Q: What does r²SCAN-D4//ωB97X-D3(BJ) give for the gas-phase ion-pair formation e⁻ + PH2(hmds) → PH2⁻ + hmds⁺ (rearranged) + e⁻ (hmds: bis(trimethylsilyl)amido) (remark: not checked against measurements)?
A: The Eth (thermochemical, 0 K) is 7.71 eV.

Q: What does r²SCAN on HSE06 geometries give for the Al_Ge–Si_Ge complex in alpha-quartz germanium dioxide [P3_121] (charge +1, spin 1, about C1 symmetry, nucleus: O with 1 Al at 1.68 Å and 1 Ge at 1.73 Å, 2.95 Å from the atom with the most spin)?
A: The ¹⁷O NQCC is -4.62 MHz and the local spin population from Voronoi analysis is 0.158 electrons.

Task: estimate the DD-PBE0 on HSE06 geometries result for the F_O–W_Hf complex in ordered Hf0.5Zr0.5O2 [Pc] (polar orthorhombic phase, Hf and Zr in alternate (001) planes, charge +1, spin 1, on the O site with 2 Hf and 1 Zr at a mean 2.11 Å, about C1 symmetry, nucleus: Hf with 7 O at 2.05 to 2.26 Å, 3.48 Å from the atom with the most spin).
Answer: local spin population from Voronoi analysis 0.004 electrons

Q: What does LDA on r²SCAN+rVV10 geometries give for a short-circuited Mo(110)/Hf0.5Zr0.5O2(001)/Mo(110) capacitor with a polar Pca2_1 film (down-polarized monodomain film of 8 cation planes, chemically ordered, abrupt contacts, mismatch taken up by straining the bcc Mo, cubic fluorite as the zero of P, top contact with a complete Sc layer replacing the outermost cations and 1/2 O missing per cation replaced) (remark: not checked against measurements)?
A: The ΔΦBn (top interface, vs. stoichiometric interface) is 0.90 eV.

Q: What does DFT-r2SCAN give for a free-standing 0.73 nm thick (100) film of PtAl [P213] (6 atomic layers, both faces Al/Pt-terminated and cut 0.92 Å above the next Al/Pt layer, with 4.2 Cl atoms/nm² adsorbed in an ordered layer on the top face)?
A: The Cl height above the topmost atom of the film is 1.93 angstrom and the shortest Cl–Al adsorbate–substrate distance is 2.19 angstrom.

Q: What does PBE0-D3(BJ) on r²SCAN+rVV10 geometries give for the reaction Si-C + HBr → Si-Br + H-C of one molecule with one Si-C bond in amorphous SiOCN with 11 at.% H (Si40O40N18C10H14 model) (min. found across such bonds) (remark: barely checked against measurements; the glass is a bond-switching model; probably about 0.2 eV too low, to judge by coupled cluster on molecules)?
A: The ΔE‡ (relative to the separated gas molecule and glass) is 0.49 eV.

Task: estimate the DD-PBE0 on HSE06 geometries result for the Zr_La–O_i complex in hexagonal lanthanum oxide [P-3m1] (charge 0, spin 1/2, about Cs symmetry, nucleus: La with 7 O at 2.37 to 2.71 Å, 2.55 Å from the atom with the most spin, mean of 2 alike) (remark: this charge is never the stable one).
Answer: local spin population from Voronoi analysis -0.002 electrons

Q: What does HISS give for N on O's site near the interface of amorphous Al2O3 on amorphous In3GaZn2O8 (0.1 Å into the amorphous In3GaZn2O8 from interface 1, at a site bonded to 1 Al + 1 Ga + 1 In) (remark: one site in one model; the glass itself may hold the carrier; includes a wider rearrangement of the stack; an unsure charge correction; its depth differs with its charge; the same calculation in HSE06 missed its lab check)?
A: The (+3/-1) charge transition level above the VBM of amorphous In3GaZn2O8 is 2.66 eV.

Task: estimate the rev-vdW-DF2 result for the reaction CoCp2* → Co(Cp)* + (Cp)* on Co/Si-terminated CoSi(100) precovered with 14.1 Si per nm² (simulation cell of 1.56 nm² in the surface plane) (remark: this method missed its lab check on clean surfaces' barriers; the clean surface's value is doubtful; DFT didn't follow the whole path; it binds differently on the clean surface).
Answer: ΔΔE_TS (covered − clean, each vs. gas phase) 0.26 eV

Q: What does r²SCAN+rVV10 give for the band of the O-H stretch of hydrogen-bonded OH bonded to Si (mixed with the O-H stretch of hydrogen-bonded OH bonded to Ge; the lower in wavenumber of 2 such; one mode per cell) at the reacting site before the step Ge-O-H* + HfCl4 → Ge-O-HfCl3* + HCl (earlier: GeCl4 binds at O-H and loses Cl as HCl, then H2O replaces the grafted group's Cl with OH, releasing HCl (three times)) on low-cristobalite SiO2(101) (single-silanol coverage: 4.9 nm⁻²) (lateral cell size 1.6 nm²) (remark: not checked against measurements)?
A: The infrared band strength per cell for out-of-plane polarisation is 98 km/mol.

Q: What does PBEsol + non-self-consistent spin-orbit coupling on rescaled r²SCAN geometries give for a free-standing 2.83 nm thick (001) film of Os2Al3 [I4/mmm] (slab of 20 atomic planes cleaved to leave Al 1.26 Å above the underlying Os plane on each face, conduction along [110] at 300 K) (remark: not checked against measurements)?
A: The ballistic-limit G/W is 19.1 G₀/nm, the ballistic electrical conductance divided by cross-section area is 0.523 ×10¹⁵ S/m², the bulk-normalized ballistic conductance per area is 0.943 and the electrical conductivity normalized to the bulk value for the same constant relaxation time is 1.09.

Task: estimate the rev-vdW-DF2 result for H–I bond scission in adsorbed HI to give adatoms on fluorine-precovered Ru(0001) (11.8 F atoms/nm²) (simulation cell of 1.02 nm² in the surface plane).
Answer: stretched I-H bond length in the TS geometry (bond breaking) 1.73 angstrom, transition-state imaginary-mode wavenumber with immobile slab atoms, sign dropped 566 cm^-1, net Bader charge of the adsorbate at the transition state 0.29 e and ZPE correction to Ea,fwd -0.06 eV

Q: What does rev-vdW-DF2 give for the elementary step Hf(NH)F2* + H* → Hf(NH)F* + HF* on Hf/N-terminated HfN(100) (remark: freeing the products takes more than this barrier; a reactant or product has no intact minimum)?
A: The stretched Hf-F bond length in the TS geometry (bond breaking) is 3.37 angstrom, the r(F···H) of the newly forming bond in the transition structure is 1.00 angstrom, the transition-state imaginary-mode wavenumber with immobile slab atoms, sign dropped is 71 cm^-1, the net Bader charge of the adsorbate at the transition state is -0.66 e and the ZPE correction to Ea,fwd is 0.05 eV.

Task: estimate the DFT-r2SCAN result for the point defect Be_Ti in TiN (titanium nitride) (remark: not checked against measurements).
Answer: trace of the relaxation volume tensor -2.7 Å^3, formation energy sensitivity to equibiaxial tensile strain in the (001) plane, ∂E_form/∂ε 77 meV/% and dE_f/dε (uniaxial stress ∥ [100], tensile ε > 0) 32 meV/%

Q: What does DFT-r2SCAN give for the 11 non-hydroxyl O atoms (those within 4 Å of the defect) at interstitial H (charge -1; as a hydroxyl; nearest metals Zn at 2.4 Å, Zn at 2.6 Å, Ga at 2.7 Å, In at 2.7 Å and In at 3.0 Å) in amorphous In-Ga-Zn oxide (In:Ga:Zn = 3:2:1) (remark: not checked against measurements; a learned potential made the glass; metals trap two of the electrons, and in HSE06 such forms are almost never as stable as charge +1; includes a lasting rearrangement of the glass; without the cell's charged background, about 0.2 eV higher per unit of positive charge)?
A: The average initial-state O 1s BE shift vs. the same atoms in the defect-free cell is -0.24 eV.

Q: What does harmonic transition-state theory on rev-vdW-DF2 give for the reaction SiH2I2* → SiH2I* + I* on Si-terminated PtSi(011) (axes b < a < c) precovered with 4.4 PF3 per nm² (simulation cell of 1.58 nm² in the surface plane) (remark: this method missed its lab check on clean surfaces' barriers; the layer has a lower arrangement that the search missed; the surface itself rearranges; the layer rearranges into a higher form than its reference, and a lower one may exist; the search may have missed a lower arrangement of the layer; any barrier to entering the layer is left out)?
A: The base-10 logarithm of the reaction probability per incident gas molecule at 300 °C, if not blocked by the layer is -5.9.